Simulation summary

crystal; symmetry; system; functional; result
ZnS (zinc sulfide); P6_3mc, no. 186; (11-21) surface, top layer ZnS, then ZnS; DFT-r2SCAN; "mean surface energy 0.60 J/m²; mean tensile surface stress averaged over directions 0.1 N/m"
Ag3Sn2Ge3P6; I-43m, no. 217; (110) surface, top layer 2 Ag, then Ge2P3 and, on the other side, top layer Ag2Sn2P2, then 2 Ag; DFT-r2SCAN; "mean surface energy 0.81 J/m²; mean tensile surface stress averaged over directions 1.0 N/m"
InIrO4; P21/c; (100) surface, ending in half a plane of O over In and, on the other side, ending in half a plane of O over O and Ir; DFT-r2SCAN; "mean surface energy 1.74 J/m²; mean tensile surface stress averaged over directions 0.9 N/m"
Y2Si2O7 (yttrium disilicate); P2_1/m, no. 11; (010) surface, top layer half a plane of Y, then 2 O; DFT-r2SCAN; "mean surface energy 1.52 J/m²; filled surface states above valence top 0.38 eV; empty surface states below conduction bottom 1.41 eV; mean tensile surface stress averaged over directions -0.2 N/m"
Mg3MoO6; R3, no. 146; (11-20) surface, top layer O, then 2 O and, on the other side, top layer 2 O, then O; DFT-r2SCAN; "mean surface energy 1.41 J/m²; filled surface states above valence top 1.31 eV; mean tensile surface stress averaged over directions 1.6 N/m"
HfSe; P-6m2, no. 187; (10-11) surface, top layer Se, then Hf and, on the other side, top layer Hf, then Se; DFT-r2SCAN; "mean surface energy 1.45 J/m²; mean tensile surface stress averaged over directions 1.5 N/m"
Nb2S3; P2_1/m, no. 11; (20-1) surface, top layer half a plane of Nb, then half a plane of S, S and 2 S and, on the other side, top layer S, then half a plane of S, half a plane of Nb and 2 Nb; DFT-r2SCAN; "mean surface energy 0.61 J/m²; mean tensile surface stress averaged over directions 0.3 N/m"
TaS3 (tantalum trisulfide); C2/m, no. 12; (20-1) surface, top layer 2 S, then Ta, S, S, S and S and, on the other side, top layer S, then S, Ta, S, S and Ta; r2SCAN+rVV10; "mean surface energy 0.45 J/m²; mean tensile surface stress averaged over directions 0.5 N/m"